Computed values

hexagonal Mo2 Se2 Te4 W1 (space group P-6m2, No. 187), tungsten-site vanadium, 1 out of 4; r2SCAN+rVV10; substitutional energy: -0.7 eV
MoCo3Si4 (space group R3), Ga substituting for Si (next to 6 Co, 1 Mo and 6 Si), 1 in 16; GGA-PBEsol; substitutional energy: 0.7 eV
CoPdGe4 (space group R-3m), Ga substituting for Co, 1 in 4; r2SCAN meta-GGA; substitutional energy: 1.3 eV
cubic As1 Cu3 S4 (space group P-43m, No. 215), arsenic-site germanium, 1 out of 4; GGA-PBEsol; substitutional energy: -1.1 eV
monoclinic Ge2 Hf1 O8 Si1 (space group Pm, No. 6), silicon-site antimony, 1 out of 4; r2SCAN meta-GGA; substitutional energy: 5.0 eV
Ba3Mg4La (space group P4/mmm), Zr substituting for La, 1 in 4; r2SCAN meta-GGA; substitutional energy: 0.9 eV
Cu2ZnSnS4 (space group I-42m), Y substituting for Sn, 1 in 4; optB88-vdW (remark: doubtful: it includes the strain energy of another functional's geometry); substitutional energy: -3.4 eV
double perovskite Ba₂CaReO₆ (space group Fm-3m, No. 225), barium-site rubidium, 1 out of 8; vdW-DF-cx (remark: doubtful: it includes the strain energy of another functional's geometry); substitutional energy: 2.1 eV
Ti2RhCuAl8 (space group P4/mmm), Hg substituting for Al (next to 5 Al, 2 Rh and 2 Ti), 1 in 16; HSE06 hybrid DFT; substitutional energy: 0.6 eV
tetragonal Na1 Rb1 S1 (space group P4/nmm, No. 129), sodium-site cadmium, 1 out of 8; LAK (remark: doubtful: it includes the strain energy of another functional's geometry); substitutional energy: 2.3 eV
D022 niobium trialuminide (space group I4/mmm, No. 139), aluminum-site scandium (site 2 of 2), 1 out of 27; r2SCAN+SOC; substitutional energy: 1.2 eV
trigonal Ni12 Si7 Zr2 (space group P-3, No. 147), silicon-site gallium (6-fold site), 1 out of 14; MACE-MPA-0 (machine-learned potential); substitutional energy: 0.3 eV
hexagonal Al1 Ga3 Sr2 (space group P-6m2, No. 187), gallium-site silicon (site 2 of 3), 1 out of 12; GGA-PBEsol (remark: doubtful); substitutional energy: -0.2 eV
monoclinic Cd1 Cu2 S3 Si1 Te1 (space group Cm, No. 8), sulfur-site arsenic (site 1 of 2), 1 out of 12; r2SCAN+D4; substitutional energy: 1.7 eV
L10 AuCu (space group P4/mmm), Si substituting for Au, 1 in 16; HSE06 hybrid DFT (remark: doubtful: it relaxed to a cell whose proportions differ from the given one's by over 8%); substitutional energy: 0.5 eV
hexagonal Ge5 Sn1 (space group P6₃mc, No. 186), germanium-site bismuth (site 4 of 5), 1 out of 40; DFT-LDA (remark: doubtful: it includes the strain energy of another functional's geometry); substitutional energy: 0.9 eV
SrCaAuSi3 (space group Fmmm), As substituting for Si (site 1 of 2), 1 in 12; r2SCAN meta-GGA; substitutional energy: -0.2 eV
monoclinic In1 La3 Mg2 (space group C2/m, No. 12), indium-site cadmium, 1 out of 4; r2SCAN meta-GGA; substitutional energy: 0.6 eV
Cu3SbSe4 (space group P-43m), Bi substituting for Se, 1 in 16; HSE06 hybrid DFT; substitutional energy: 1.6 eV
rhombohedral P1 Rh4 Si1 (space group R-3m, No. 166), phosphorus-site selenium, 1 out of 4; OFR2 (remark: doubtful: it includes the strain energy of another functional's geometry); substitutional energy: 1.7 eV
orthorhombic Au1 La2 (space group Pnma, No. 62), gold-site silver, 1 out of 8; HSE06 hybrid DFT (remark: doubtful: it includes the strain energy of another functional's geometry); substitutional energy: 1.3 eV
orthorhombic Ag2 Al5 Sr1 (space group Immm, No. 71), silver-site cadmium, 1 out of 8; AM05 (remark: doubtful: it includes the strain energy of another functional's geometry); substitutional energy: 0.7 eV
trigonal Pd3 Pt1 Te8 (space group P-3m1, No. 164), palladium-site indium (site 2 of 2), 1 out of 9; GGA-PBEsol; substitutional energy: 0.7 eV
rhombohedral C2 Hf3 Zr1 (space group R-3m, No. 166), hafnium-site niobium, 1 out of 12; GGA-PBEsol; substitutional energy: 0.4 eV
C15 EuPt₂, platinum-site iron, 1 out of 16; r2SCAN meta-GGA; substitutional energy: 1.5 eV
rhombohedral As2 Ge1 Te4 (space group R-3m, No. 166), germanium-site indium, 1 out of 4; r2SCAN+rVV10; substitutional energy: -0.5 eV
Ca3Zn2Ga9 (space group C2/m), Ba substituting for Ca (12-fold site), 1 in 6; GGA-PBEsol; substitutional energy: 0.3 eV
monoclinic As1 Sb2 Se2 (space group C2/m, No. 12), antimony-site tin (3-fold site), 1 out of 12; r2SCAN+rVV10 (remark: doubtful: it includes the strain energy of another functional's geometry); substitutional energy: 0.3 eV
hexagonal pentaniobium trisilicide (space group P6₃/mcm, No. 193), niobium-site rhodium (8-fold site), 1 out of 20; optB86b-vdW (remark: doubtful: it includes the strain energy of another functional's geometry); substitutional energy: 0.3 eV
BaPd3Ge (space group Imma), Ga substituting for Ge, 1 in 6; PET-OMAD-S (machine-learned potential); substitutional energy: 0.1 eV
CaAl2O4 (space group P21/m), Re substituting for Al (site 1 of 2), 1 in 8; GAM (remark: doubtful: it includes the strain energy of another functional's geometry); substitutional energy: 6.4 eV
cubic Al2 C1 V3 (space group P4₁32, No. 213), aluminum-site cadmium, 1 out of 8; r2SCAN meta-GGA; substitutional energy: 1.4 eV